First-principles data

compound & system & theory & remark & result \\
\hline
O₂Si≡Si• centre near the SiO2/Si(001) interface, model 2 & 0.9 Å into the amorphous SiO2 from interface 1, total charge +1, reaction: Si-H + H on an anion → bare Si + H2 & HISS & one path at one site in one model; the bonds that change differ from those named; the reactants have a lower arrangement; the same calculation in HSE06 missed its lab check & reactant-state energy measured from the separated neutral dangling bond, H2 in vacuum and a hole at the valence band maximum of silicon -0.75 eV \\
Si2N2O on Si(001) & Si dangling bond (backed by three Si, a centre of the Pb family) near the interface, 0.8 Å into the Si from interface 1, total charge +1, reaction: Si-H + H on an anion → bare Si + H2 & DFT (r2SCAN) & one path at one site in one model; the same calculation in HSE06 missed its lab check & reactant-state energy measured from the separated neutral dangling bond, H2 in vacuum and a hole at the valence band maximum of silicon 0.35 eV; TS energy vs. isolated DB⁰ + H2(g) + h⁺ at the Si VBM 0.80 eV; energy of the reaction end point, taking the isolated charge-neutral dangling bond plus H2(g) plus a hole at the silicon VBM as zero 0.42 eV \\
Si(001)/Si4O5N2 interface & Si dangling bond (backed by three Si, a model of the Pb1 centre) near the interface, 1.0 Å into the Si from interface 2, total charge +1, reaction: Si-H + H on an anion → bare Si + H2 & hybrid DFT (HSE06) & one path at one site in one model; the H2 is bound to the site; this method missed its lab check & reactant-state energy measured from the separated neutral dangling bond, H2 in vacuum and a hole at the valence band maximum of silicon -0.46 eV; TS energy vs. isolated DB⁰ + H2(g) + h⁺ at the Si VBM 0.09 eV; energy of the reaction end point, taking the isolated charge-neutral dangling bond plus H2(g) plus a hole at the silicon VBM as zero -0.02 eV \\
N dangling bond (backed by two Si) near the interface of Si3N4 on Si(001) & 0.0 Å into the Si from interface 2, total charge +1, reaction: among the atoms of N-H + H in a bond of the channel, a step that breaks Si-H and Si-H and forms Si-Si and N-H & DFT (r2SCAN) & one path at one site in one model; the reactants have a lower arrangement; the same calculation in HSE06 missed its lab check & reactant-state energy measured from the separated neutral dangling bond, H2 in vacuum and a hole at the valence band maximum of silicon -1.52 eV \\
Si_2O≡Si dangling bond near the interface in Si(001)/SiO2/HfO2 & 0.6 Å into the Si from interface 1, the upper (001) face of Si against SiO2, total charge +1, reaction: Si-H + H on an anion → bare Si + H2 & hybrid DFT (HSE06) & one path at one site in one model; this method missed its lab check & reactant-state energy measured from the separated neutral dangling bond, H2 in vacuum and a hole at the valence band maximum of silicon -0.43 eV; TS energy vs. isolated DB⁰ + H2(g) + h⁺ at the Si VBM -0.15 eV; energy of the reaction end point, taking the isolated charge-neutral dangling bond plus H2(g) plus a hole at the silicon VBM as zero -0.34 eV \\